DFT results

* melt-quenched amorphous Zr0.58La0.25Hf0.17O1.875: r²SCAN+rVV10 (remark: a learned potential made the glass) mean Born charge (Hf) 4.88 e, mean Born charge (La) 4.27 e, mean Born charge (O) -2.58 e, mean Born charge (Zr) 5.05 e